DFT results

A (110)-oriented slab of Si2N2O (thickness of about 9 Å, with substitution of the outermost N by P) was studied in GGA-PBE, where its CBM depth below vacuum equals 3.85 eV.
Within PET-MAD-S 1.6 (machine-learned potential), Mg4AgAu3 [No. 229] is found to have an E_form of -0.52 eV per atom.
Zr2SnSiO8 [No. 119] was studied in GGA-PBE, where its E_form equals -2.70 eV per atom.
Within MACE-MPA-0 (machine-learned potential), Cs3RbO2 [Pn-3m] is found to have an ω_max(Γ) of the simulation cell of 230.6 cm-1.